{"compound": "Pca2₁ ZrO₂ with 3.12% Ca on cation sites, compensated by vacancies on 1.56% of O sites", "system": "(001) film at +3% biaxial strain, one quasi-random Zr31CaO63 cell, uniform polarization reversal with oxygen crossing the cation planes, through Pbcm", "method": "DFT (LDA)", "remark": "the same calculation in r2SCAN+rVV10 missed its lab check; real films switch at far lower fields", "Ec (intrinsic, max. path slope, forward) [MV/cm]": 13.6, "theoretical intrinsic coercivity from the steepest slope of the polarization-reversal path, backward [MV/cm]": 13.6}
{"compound": "polar orthorhombic (Pca21) HfO2 with Al on 3.12% of the cation sites, Sc on 3.12% of the cation sites and compensating vacancies on 1.56% of the O sites", "system": "stress-free, one quasi-random Hf30AlScO63 cell, uniform polarization reversal with oxygen crossing the cation planes, through Pbcm", "method": "r2SCAN+rVV10", "remark": "this method missed its lab check; real films switch at far lower fields", "Ec (intrinsic, max. path slope, forward) [MV/cm]": 18.8, "theoretical intrinsic coercivity from the steepest slope of the polarization-reversal path, backward [MV/cm]": 15.5}
{"compound": "Pca2₁ ZrO₂ with 3.12% Ba on cation sites, compensated by vacancies on 1.56% of O sites", "system": "(111) film at +2% biaxial strain, one quasi-random Zr31BaO63 cell, uniform polarization reversal with the polar and spacer layers swapping roles", "method": "DFT (LDA)", "remark": "the same calculation in r2SCAN+rVV10 missed its lab check; real films switch at far lower fields", "Ec (intrinsic, max. path slope, forward) [MV/cm]": 6.8, "theoretical intrinsic coercivity from the steepest slope of the polarization-reversal path, backward [MV/cm]": 6.5}
{"compound": "Zn-doped wurtzite AlN with 12.5% cation substitution and compensating N vacancies on 4.17% of N sites", "system": "stress-free, one quasi-random Al42Zn6N46 cell, uniform polarization reversal through the layered hexagonal structure", "method": "r2SCAN+rVV10", "remark": "this method missed its lab check; real films switch at far lower fields", "Ec (intrinsic, max. path slope, forward) [MV/cm]": 30.1, "theoretical intrinsic coercivity from the steepest slope of the polarization-reversal path, backward [MV/cm]": 28.5}
{"compound": "wurtzite AlN with Y on 8.33% of the cation sites", "system": "stress-free, one quasi-random Al44Y4N48 cell, uniform polarization reversal through the layered hexagonal structure", "method": "DFT-r2SCAN", "remark": "the same calculation in r2SCAN+rVV10 missed its lab check; real films switch at far lower fields", "Ec (intrinsic, max. path slope, forward) [MV/cm]": 29.4, "theoretical intrinsic coercivity from the steepest slope of the polarization-reversal path, backward [MV/cm]": 29.3}
{"compound": "wurtzite Al₀.₇₅Sc₀.₂₅N containing 8.33 at.% indium relative to total cations", "system": "stress-free, one quasi-random Al32Sc12In4N48 cell, uniform polarization reversal through the layered hexagonal structure", "method": "r2SCAN+rVV10", "remark": "this method missed its lab check; real films switch at far lower fields", "Ec (intrinsic, max. path slope, forward) [MV/cm]": 19.7, "theoretical intrinsic coercivity from the steepest slope of the polarization-reversal path, backward [MV/cm]": 18.6}
{"compound": "Hf₀.₅Zr₀.₅O₂ (polar orthorhombic, Pca2_1) co-doped with Y on 6.25% and Ge on 3.12% of cation sites, with charge-compensating vacancies on 1.56% of the O sublattice", "system": "stress-free, one quasi-random Zr15Hf14Y2GeO63 cell, uniform polarization reversal through the tetragonal structure", "method": "DFT (LDA)", "remark": "the same calculation in r2SCAN+rVV10 missed its lab check; real films switch at far lower fields", "Ec (intrinsic, max. path slope, forward) [MV/cm]": 10.0, "theoretical intrinsic coercivity from the steepest slope of the polarization-reversal path, backward [MV/cm]": 7.0}
{"compound": "polar Pca2₁ orthorhombic ZrO₂", "system": "(001) film at 0% biaxial strain, uniform polarization reversal with oxygen crossing the cation planes, through Pbcm", "method": "DFT-PBEsol", "remark": "the same calculation in r2SCAN+rVV10 missed its lab check; real films switch at far lower fields", "Ec (intrinsic, max. path slope, forward) [MV/cm]": 14.6, "theoretical intrinsic coercivity from the steepest slope of the polarization-reversal path, backward [MV/cm]": 14.7}
{"compound": "wurtzite GaN containing 50 at.% gadolinium relative to total cations", "system": "stress-free, one quasi-random Ga24Gd24N48 cell, uniform polarization reversal through the layered hexagonal structure", "method": "r2SCAN+rVV10", "remark": "this method missed its lab check; real films switch at far lower fields", "Ec (intrinsic, max. path slope, forward) [MV/cm]": 15.3, "theoretical intrinsic coercivity from the steepest slope of the polarization-reversal path, backward [MV/cm]": 19.4}
{"compound": "wurtzite GaN containing 50 at.% scandium relative to total cations", "system": "(0001) film at +2% biaxial strain, one quasi-random Ga24Sc24N48 cell, uniform polarization reversal through the layered hexagonal structure", "method": "DFT-r2SCAN", "remark": "the same calculation in r2SCAN+rVV10 missed its lab check; real films switch at far lower fields", "Ec (intrinsic, max. path slope, forward) [MV/cm]": 11.2, "theoretical intrinsic coercivity from the steepest slope of the polarization-reversal path, backward [MV/cm]": 11.0}
{"compound": "Pca2₁ HfO₂ with 3.12% Ba on cation sites, compensated by vacancies on 1.56% of O sites", "system": "(111) film at +2% biaxial strain, one quasi-random Hf31BaO63 cell, uniform polarization reversal with the polar and spacer layers swapping roles", "method": "DFT-r2SCAN", "remark": "the same calculation in r2SCAN+rVV10 missed its lab check; real films switch at far lower fields", "Ec (intrinsic, max. path slope, forward) [MV/cm]": 9.2, "theoretical intrinsic coercivity from the steepest slope of the polarization-reversal path, backward [MV/cm]": 8.7}
{"compound": "wurtzite Al₀.₆₇Sc₀.₃₃N containing 12.5 at.% boron relative to total cations", "system": "stress-free, one quasi-random Al26Sc16B6N48 cell, uniform polarization reversal through the layered hexagonal structure", "method": "DFT-PBEsol", "remark": "the same calculation in r2SCAN+rVV10 missed its lab check; real films switch at far lower fields", "Ec (intrinsic, max. path slope, forward) [MV/cm]": 28.5, "theoretical intrinsic coercivity from the steepest slope of the polarization-reversal path, backward [MV/cm]": 26.6}
{"compound": "Hf₀.₂₅Zr₀.₇₅O₂ (Pca2₁) doped with Ce at 6.25% of the cation sublattice", "system": "stress-free, one quasi-random Zr23Hf7Ce2O64 cell, uniform polarization reversal through the tetragonal structure", "method": "DFT (LDA)", "remark": "the same calculation in r2SCAN+rVV10 missed its lab check; real films switch at far lower fields", "Ec (intrinsic, max. path slope, forward) [MV/cm]": 10.0, "theoretical intrinsic coercivity from the steepest slope of the polarization-reversal path, backward [MV/cm]": 9.5}
{"compound": "polar orthorhombic (Pca21) HfO₂ with Ga on 12.5% of the cation sites and Ta on 12.5% of the cation sites", "system": "stress-free, one quasi-random Hf24Ga4Ta4O64 cell, uniform polarization reversal with the polar and spacer layers swapping roles", "method": "DFT (LDA)", "remark": "the same calculation in r2SCAN+rVV10 missed its lab check; real films switch at far lower fields", "Ec (intrinsic, max. path slope, forward) [MV/cm]": 11.6, "theoretical intrinsic coercivity from the steepest slope of the polarization-reversal path, backward [MV/cm]": 10.3}
{"compound": "wurtzite AlN in which Be replaces 2.08% of the cations and O replaces 2.08% of the anions", "system": "stress-free, one quasi-random Al47BeN47O cell, uniform polarization reversal through the layered hexagonal structure", "method": "DFT (LDA)", "remark": "the same calculation in r2SCAN+rVV10 missed its lab check; real films switch at far lower fields", "Ec (intrinsic, max. path slope, forward) [MV/cm]": 28.1, "theoretical intrinsic coercivity from the steepest slope of the polarization-reversal path, backward [MV/cm]": 28.2}
{"compound": "polar orthorhombic (Pca21) HfO2 with Ba on 3.12% of the cation sites and compensating vacancies on 1.56% of the O sites", "system": "stress-free, one quasi-random Hf31BaO63 cell, uniform polarization reversal through the tetragonal structure", "method": "DFT-PBEsol", "remark": "the same calculation in r2SCAN+rVV10 missed its lab check; real films switch at far lower fields", "Ec (intrinsic, max. path slope, forward) [MV/cm]": 15.1, "theoretical intrinsic coercivity from the steepest slope of the polarization-reversal path, backward [MV/cm]": 9.1}
{"compound": "wurtzite AlN containing 16.7 at.% boron relative to total cations", "system": "(0001) film at 0% biaxial strain, one quasi-random Al40B8N48 cell, uniform polarization reversal through the layered hexagonal structure", "method": "DFT (LDA)", "remark": "the same calculation in r2SCAN+rVV10 missed its lab check; real films switch at far lower fields", "Ec (intrinsic, max. path slope, forward) [MV/cm]": 38.0, "theoretical intrinsic coercivity from the steepest slope of the polarization-reversal path, backward [MV/cm]": 38.0}
{"compound": "HfO₂ (polar orthorhombic, Pca2_1) co-doped with Gd on 6.25% and Sc on 6.25% of cation sites, with charge-compensating vacancies on 3.12% of the O sublattice", "system": "stress-free, one quasi-random Hf28Gd2Sc2O62 cell, uniform polarization reversal with the polar and spacer layers swapping roles", "method": "DFT (LDA)", "remark": "the same calculation in r2SCAN+rVV10 missed its lab check; real films switch at far lower fields", "Ec (intrinsic, max. path slope, forward) [MV/cm]": 8.9, "theoretical intrinsic coercivity from the steepest slope of the polarization-reversal path, backward [MV/cm]": 7.2}
{"compound": "polar orthorhombic (Pca21) Hf0.5Zr0.5O2 with Sc on 6.25% of the cation sites and compensating vacancies on 1.56% of the O sites", "system": "(001) film at -1% biaxial strain, one quasi-random Hf15Zr15Sc2O63 cell, uniform polarization reversal with the polar and spacer layers swapping roles", "method": "r2SCAN+rVV10", "remark": "this method missed its lab check; real films switch at far lower fields", "Ec (intrinsic, max. path slope, forward) [MV/cm]": 11.7, "theoretical intrinsic coercivity from the steepest slope of the polarization-reversal path, backward [MV/cm]": 11.2}
{"compound": "Al,F-codoped polar orthorhombic HfO₂ (Pca2₁) with Al on 3.12% of cation sites and F on 1.56% of anion sites", "system": "stress-free, one quasi-random Hf31AlO63F cell, uniform polarization reversal with oxygen crossing the cation planes, through Pbcm", "method": "DFT (LDA)", "remark": "the same calculation in r2SCAN+rVV10 missed its lab check; real films switch at far lower fields", "Ec (intrinsic, max. path slope, forward) [MV/cm]": 15.8, "theoretical intrinsic coercivity from the steepest slope of the polarization-reversal path, backward [MV/cm]": 15.8}
{"compound": "wurtzite Al₀.₆₇Sc₀.₃₃N containing 8.33 at.% yttrium relative to total cations", "system": "(0001) film at +1% biaxial strain, one quasi-random Al28Sc16Y4N48 cell, uniform polarization reversal through the layered hexagonal structure", "method": "r2SCAN+rVV10", "remark": "this method missed its lab check; real films switch at far lower fields", "Ec (intrinsic, max. path slope, forward) [MV/cm]": 17.7, "theoretical intrinsic coercivity from the steepest slope of the polarization-reversal path, backward [MV/cm]": 17.9}
{"compound": "polar orthorhombic (Pca21) ZrO2 with Cr on 12.5% of the cation sites and compensating vacancies on 3.12% of the O sites", "system": "stress-free, one quasi-random Zr28Cr4O62 cell, uniform polarization reversal with oxygen crossing the cation planes, through Pbcm", "method": "DFT (LDA)", "remark": "the same calculation in r2SCAN+rVV10 missed its lab check; includes an atom's hop to another site; real films switch at far lower fields", "Ec (intrinsic, max. path slope, forward) [MV/cm]": 20.8, "theoretical intrinsic coercivity from the steepest slope of the polarization-reversal path, backward [MV/cm]": 18.4}
{"compound": "polar orthorhombic (Pca21) ZrO2 with Ta on 12.5% of the cation sites and N on 6.25% of the anion sites", "system": "stress-free, one quasi-random Zr28Ta4O60N4 cell, uniform polarization reversal with oxygen crossing the cation planes, through Pbcm", "method": "DFT-PBEsol", "remark": "the same calculation in r2SCAN+rVV10 missed its lab check; real films switch at far lower fields", "Ec (intrinsic, max. path slope, forward) [MV/cm]": 14.9, "theoretical intrinsic coercivity from the steepest slope of the polarization-reversal path, backward [MV/cm]": 14.2}
{"compound": "Pca2₁ ZrO₂ with 3.12% Mg on cation sites, compensated by vacancies on 1.56% of O sites", "system": "(001) film at +1% biaxial strain, one quasi-random Zr31MgO63 cell, uniform polarization reversal with oxygen crossing the cation planes, through Pbcm", "method": "r2SCAN+rVV10", "remark": "this method missed its lab check; real films switch at far lower fields", "Ec (intrinsic, max. path slope, forward) [MV/cm]": 13.6, "theoretical intrinsic coercivity from the steepest slope of the polarization-reversal path, backward [MV/cm]": 13.6}